Simulation summary

Q: What does r2SCAN+rVV10 give for the (110) surface of Ta?
A: The mean d-band energy of surface-layer Ta relative to the Fermi energy is 1.23 eV.